Computed values

GaHf4Si (#97) by WC → DOS within ~0.4 eV of EF 0.784 states/eV per atom
KH8N3 (#20), neutral Va_H (site 1 of 4), 48 atoms per supercell by MGGAC → total magnetization of the cell 0.999 Bohr magnetons, largest atomic spin magnetic moment 0.625 Bohr magnetons
Hf3Ta2NbC6 (P-1), neutral Ta vacancy, 24-atom cell, from the pure elements by r2SCAN+D3(BJ)-ATM (remark: doubtful: it includes the strain energy of another functional's geometry) → formation energy 6.89 eV
TiFe3Bi3PbO12 (#1), neutral Va_O (site 12 of 12), 40 atoms per supercell by mBEEF (remark: not the ground state) → total magnetization of the cell 28 Bohr magnetons, largest atomic spin magnetic moment 4.006 Bohr magnetons
In4K4AsP3 (#1) by DFT-HSE06 → volume 29.8 Å3/atom
Cu2Pd3 (#123) by EAM (force field) → isotropic shear modulus μ (Hill approximation) 43.86 GPa, Young's modulus E in the Hill approximation 120.4 GPa, C11 228.6 GPa, C12 104.0 GPa, C13 144.2 GPa, C33 175.3 GPa
Cd2Pb4TeSe5 (#5) by DFT-r2SCAN → mean Se–neighbor distance (6 nearest neighbors) 3.032 Å, mean Te–neighbor distance (6 nearest neighbors) 3.143 Å
PtRhY (#74), neutral Rh_Pt, 36 atoms per supercell by DFT-PBEsol (remark: doubtful: it relaxed to a cell whose proportions differ from the given one's by over 8%) → DOS within ~0.4 eV of EF 0.739 states/eV per atom